{"formula": "germanium and titanium co-doped Hf₀.₅Zr₀.₅O₂, monoclinic P21/c polymorph, 3.12% and 3.12% of cation sites respectively", "case": "fully relaxed, single Hf₁₅Zr₁₅GeTiO₆₄ SQS", "xc": "DFT-LDA", "remark": "not checked against measurements", "shortest edge of the pseudocubic cell [Å]": 5.050, "middle edge of the pseudocubic cell [Å]": 5.131, "longest edge of the pseudocubic cell [Å]": 5.231}
{"formula": "polar orthorhombic (Pca21) HfO₂", "case": "film constrained in plane to the (001) net of the polar phase, biaxially strained by +2%, in its own energetically favored orientation", "xc": "r2SCAN meta-GGA", "remark": "not checked against measurements", "shortest edge of the pseudocubic cell [Å]": 4.975, "middle edge of the pseudocubic cell [Å]": 5.130, "longest edge of the pseudocubic cell [Å]": 5.352}
{"formula": "N-substituted m-phase Hf₀.₅Zr₀.₅O₂ (P21/c) with an anion-site N fraction of 3.12% and a compensating O-vacancy fraction of 1.56%", "case": "fully relaxed, single Hf₁₆Zr₁₆O₆₁N₂ SQS", "xc": "r2SCAN+rVV10", "remark": "not checked against measurements", "shortest edge of the pseudocubic cell [Å]": 5.125, "middle edge of the pseudocubic cell [Å]": 5.198, "longest edge of the pseudocubic cell [Å]": 5.294}
{"formula": "ZrO₂ with the monoclinic P21/c structure, Sr acceptors on 6.25% of the cation sublattice, O-site vacancies (3.12%) providing charge compensation", "case": "coherent with the (001) plane of the polar phase at -2% biaxial strain, in its own most stable orientation, one SQS supercell (Zr₃₀Sr₂O₆₂)", "xc": "DFT (PBEsol)", "remark": "not checked against measurements", "shortest edge of the pseudocubic cell [Å]": 4.955, "middle edge of the pseudocubic cell [Å]": 5.173, "longest edge of the pseudocubic cell [Å]": 5.409}
{"formula": "monoclinic (P21/c) Hf0.5Zr0.5O2 with Si on 6.25% of the cation sites", "case": "clamped to the polar phase's (001) plane at -3% biaxial strain, in its own lowest orientation, one quasi-random Hf15Zr15Si2O64 cell", "xc": "r2SCAN meta-GGA", "remark": "not checked against measurements; the monoclinic phase is strongly distorted", "shortest edge of the pseudocubic cell [Å]": 4.883, "middle edge of the pseudocubic cell [Å]": 5.160, "longest edge of the pseudocubic cell [Å]": 5.459}
{"formula": "tetragonal P42/nmc ZrO₂ with Ba substituting 9.38% of the cation sites and charge-compensating vacancies on 4.69% of the O sites", "case": "fully relaxed, single Zr₂₉Ba₃O₆₁ SQS", "xc": "HSE06 hybrid DFT", "remark": "not checked against measurements; the tetragonal cell is distorted, and is tetragonal only on average", "shortest edge of the pseudocubic cell [Å]": 5.147, "middle edge of the pseudocubic cell [Å]": 5.175, "longest edge of the pseudocubic cell [Å]": 5.207}
{"formula": "antipolar orthorhombic (Pbca) Hf0.5Zr0.5O2 with Lu on 12.5% of the cation sites and Ta on 12.5% of the cation sites", "case": "stress-free, one quasi-random Hf12Zr12Lu4Ta4O64 cell", "xc": "DFT-LDA", "remark": "not checked against measurements", "shortest edge of the pseudocubic cell [Å]": 4.968, "middle edge of the pseudocubic cell [Å]": 5.022, "longest edge of the pseudocubic cell [Å]": 5.190}
{"formula": "tetragonal (P42/nmc) ZrO2 with Y on 6.25% of the cation sites and compensating vacancies on 1.56% of the O sites", "case": "clamped to the polar phase's (111) plane at +1% biaxial strain, in its own lowest orientation, one quasi-random Zr30Y2O63 cell", "xc": "r2SCAN meta-GGA", "remark": "not checked against measurements; the tetragonal cell has distorted in this method", "shortest edge of the pseudocubic cell [Å]": 5.124, "middle edge of the pseudocubic cell [Å]": 5.129, "longest edge of the pseudocubic cell [Å]": 5.242}
{"formula": "vacancy-compensated Mg-doped Pca2₁ ZrO₂, Mg on 3.12% of cation sites and vacancies on 1.56% of O sites", "case": "coherent with the (001) plane of the polar phase at +1% biaxial strain, in its own most stable orientation, one SQS supercell (Zr₃₁MgO₆₃)", "xc": "DFT (PBEsol)", "remark": "not checked against measurements", "shortest edge of the pseudocubic cell [Å]": 5.024, "middle edge of the pseudocubic cell [Å]": 5.099, "longest edge of the pseudocubic cell [Å]": 5.300}
{"formula": "Ti-substituted ZrO₂ with the tetragonal P42/nmc structure and an Ti cation fraction of 3.12%", "case": "fully relaxed, single Zr₃₁TiO₆₄ SQS", "xc": "DFT-LDA", "remark": "not checked against measurements", "shortest edge of the pseudocubic cell [Å]": 5.028, "middle edge of the pseudocubic cell [Å]": 5.028, "longest edge of the pseudocubic cell [Å]": 5.104}
{"formula": "HfO₂ with the monoclinic P21/c structure, Sm acceptors on 18.8% of the cation sublattice, O-site vacancies (4.69%) providing charge compensation", "case": "fully relaxed, single Hf₂₆Sm₆O₆₁ SQS", "xc": "DFT-LDA", "remark": "not checked against measurements", "shortest edge of the pseudocubic cell [Å]": 5.151, "middle edge of the pseudocubic cell [Å]": 5.172, "longest edge of the pseudocubic cell [Å]": 5.278}
{"formula": "monoclinic HfO₂ of space group P21/c doped with Y (3.12% of cation sites) and Gd (3.12% of cation sites), compensated by vacancies on 1.56% of O sites", "case": "fully relaxed, single Hf₃₀YGdO₆₃ SQS", "xc": "HSE06 hybrid DFT", "remark": "not checked against measurements", "shortest edge of the pseudocubic cell [Å]": 5.148, "middle edge of the pseudocubic cell [Å]": 5.196, "longest edge of the pseudocubic cell [Å]": 5.317}
{"formula": "antipolar o-HfO₂ (Pbca) with uncompensated V_O on 3.12% of O sites", "case": "Hf₃₂O₆₂ periodic cell, no epitaxial constraint, relaxed lattice", "xc": "DFT-LDA", "remark": "not checked against measurements", "shortest edge of the pseudocubic cell [Å]": 4.946, "middle edge of the pseudocubic cell [Å]": 4.980, "longest edge of the pseudocubic cell [Å]": 5.179}
{"formula": "monoclinic ZrO₂ of space group P21/c doped with Y (6.25% of cation sites) and Si (3.12% of cation sites), compensated by vacancies on 1.56% of O sites", "case": "fully relaxed, single Zr₂₉Y₂SiO₆₃ SQS", "xc": "DFT-LDA", "remark": "not checked against measurements", "shortest edge of the pseudocubic cell [Å]": 5.107, "middle edge of the pseudocubic cell [Å]": 5.168, "longest edge of the pseudocubic cell [Å]": 5.278}
{"formula": "tetragonal (P42/nmc) ZrO2 with Mn on 6.25% of the cation sites and compensating vacancies on 3.12% of the O sites", "case": "stress-free, one quasi-random Zr30Mn2O62 cell", "xc": "DFT-LDA", "remark": "not checked against measurements", "shortest edge of the pseudocubic cell [Å]": 5.031, "middle edge of the pseudocubic cell [Å]": 5.033, "longest edge of the pseudocubic cell [Å]": 5.091}
{"formula": "tetragonal (P42/nmc) HfO2 with Ce on 6.25% of the cation sites", "case": "clamped to the polar phase's (111) plane at +2% biaxial strain, in its own lowest orientation, one quasi-random Hf30Ce2O64 cell", "xc": "DFT (PBEsol)", "remark": "not checked against measurements; the tetragonal cell is distorted, and is tetragonal only on average", "shortest edge of the pseudocubic cell [Å]": 5.081, "middle edge of the pseudocubic cell [Å]": 5.119, "longest edge of the pseudocubic cell [Å]": 5.216}
{"formula": "antipolar orthorhombic (Pbca) HfO2 with Al on 12.5% of the cation sites, Ti on 6.25% of the cation sites and compensating vacancies on 3.12% of the O sites", "case": "stress-free, one quasi-random Hf26Al4Ti2O62 cell", "xc": "r2SCAN+rVV10", "remark": "not checked against measurements", "shortest edge of the pseudocubic cell [Å]": 4.942, "middle edge of the pseudocubic cell [Å]": 5.003, "longest edge of the pseudocubic cell [Å]": 5.150}
{"formula": "tetragonal P42/nmc HfO₂ with Sr substituting 9.38% of the cation sites and charge-compensating vacancies on 4.69% of the O sites", "case": "fully relaxed, single Hf₂₉Sr₃O₆₁ SQS", "xc": "DFT-LDA", "remark": "not checked against measurements; the tetragonal cell is distorted, and is tetragonal only on average", "shortest edge of the pseudocubic cell [Å]": 5.053, "middle edge of the pseudocubic cell [Å]": 5.078, "longest edge of the pseudocubic cell [Å]": 5.101}
{"formula": "polar orthorhombic (Pca21) Hf₀.₅Zr₀.₅O₂ with Ge on 6.25% of the cation sites", "case": "coherent with the (001) plane of the polar phase at -2% biaxial strain, in its own most stable orientation, one SQS supercell (Hf₁₅Zr₁₅Ge₂O₆₄)", "xc": "r2SCAN meta-GGA", "remark": "not checked against measurements", "shortest edge of the pseudocubic cell [Å]": 4.928, "middle edge of the pseudocubic cell [Å]": 5.196, "longest edge of the pseudocubic cell [Å]": 5.317}
{"formula": "Sc/Nb co-doped orthorhombic Pbcn HfO₂ with 12.5% Sc and 12.5% Nb on the cation sites", "case": "fully relaxed, single Hf₂₄Sc₄Nb₄O₆₄ SQS", "xc": "r2SCAN meta-GGA", "remark": "not checked against measurements", "shortest edge of the pseudocubic cell [Å]": 4.879, "middle edge of the pseudocubic cell [Å]": 5.201, "longest edge of the pseudocubic cell [Å]": 5.730}
{"formula": "tetragonal (P42/nmc) HfO2 with Si on 12.5% of the cation sites, with the dopants filling adjacent cation planes in turn, normal to the polar phase's a axis", "case": "stress-free, Hf28Si4O64 cell", "xc": "DFT (PBEsol)", "remark": "not checked against measurements; the tetragonal cell is distorted, and is tetragonal only on average", "shortest edge of the pseudocubic cell [Å]": 5.041, "middle edge of the pseudocubic cell [Å]": 5.071, "longest edge of the pseudocubic cell [Å]": 5.122}
{"formula": "Ce-substituted Hf₀.₅Zr₀.₅O₂ with the tetragonal P42/nmc structure and an Ce cation fraction of 6.25%", "case": "coherent with the (001) plane of the polar phase at -2% biaxial strain, in its own most stable orientation, one SQS supercell (Hf₁₅Zr₁₅Ce₂O₆₄)", "xc": "DFT (PBEsol)", "remark": "not checked against measurements", "shortest edge of the pseudocubic cell [Å]": 4.960, "middle edge of the pseudocubic cell [Å]": 5.124, "longest edge of the pseudocubic cell [Å]": 5.155}
{"formula": "tetragonal P42/nmc Hf₀.₅Zr₀.₅O₂ with Sc substituting 12.5% of the cation sites and charge-compensating vacancies on 3.12% of the O sites", "case": "coherent with the (001) plane of the polar phase at 0% biaxial strain, in its own most stable orientation, one SQS supercell (Hf₁₄Zr₁₄Sc₄O₆₂)", "xc": "DFT (PBEsol)", "remark": "not checked against measurements; the tetragonal cell is distorted, and is tetragonal only on average", "shortest edge of the pseudocubic cell [Å]": 5.038, "middle edge of the pseudocubic cell [Å]": 5.082, "longest edge of the pseudocubic cell [Å]": 5.209}
{"formula": "Ce-substituted ZrO₂ with the tetragonal P42/nmc structure and an Ce cation fraction of 18.8%", "case": "fully relaxed, single Zr₂₆Ce₆O₆₄ SQS", "xc": "DFT (PBEsol)", "shortest edge of the pseudocubic cell [Å]": 5.136, "middle edge of the pseudocubic cell [Å]": 5.138, "longest edge of the pseudocubic cell [Å]": 5.213}